reaction Ru(CH2CHCHCH2)(PhEt)* → Ru(PhEt)* + CH2CHCHCH2* on Ru(0001) precovered with 10.1 H per nm², 1.59 nm² cell, PhEt: ethylbenzene by r²SCAN+rVV10//rev-vdW-DF2 (remark: the same calculation in rev-vdW-DF2 missed its lab check on clean surfaces' barriers; an adsorbate's ring lies on the surface, and has nearly left its metal; the barrier may be far too high, as the path may not begin at the reactant's lowest pose; the search may have missed a lower arrangement of the layer; the saddle is mainly another motion than the bond's breaking) → intrinsic activation energy of the surface step, from the adsorbed reactant 1.84 eV